DFT results

compound, space group, case, method, remark, result
V5Ir, Cmmm, +3% biaxial strain in the (100) plane, PET-OMAD-S (machine-learned potential), -, total energy per atom referenced to zero strain 18.99 meV per atom; avg. in-plane stress (+ = tension) 7.262 GPa
strontium zirconium selenide, #62, uniaxial strain ε = -1% along [001], DFT-PBEsol, -, "total energy per atom referenced to zero strain 0.531 meV per atom; uniaxial stress (+ tensile, − compressive) -0.659 GPa"
ordered InAs0.875Sb0.125, #115, (001) plane strained biaxially by +3.6%, HSE12, "doubtful: the k-mesh, or the interpolation on it, may be too coarse", total energy per atom referenced to zero strain 21.11 meV per atom; avg. in-plane stress (+ = tension) 2.954 GPa
C14H12Cl6Si2, P-1, +1% biaxial strain in the (001) plane, rVV10, -, total energy per atom referenced to zero strain -0.059 meV per atom; avg. in-plane stress (+ = tension) 0.171 GPa